First-principles data

interstitial O near the interface of SiO2 on 4H-SiC(1-100) (1.8 Å into the 4H-SiC from interface 2, bonded to 1 C + 1 Si at charge +2, bonded to 3 Si at charge -2, Fermi level at the VBM of 4H-SiC, against O2 molecules) was studied in DFT (r2SCAN) (remark: one site in one model; includes a wider rearrangement of the stack; not checked against measurements), where its defect formation energy E_f for q = -1 equals 2.98 eV.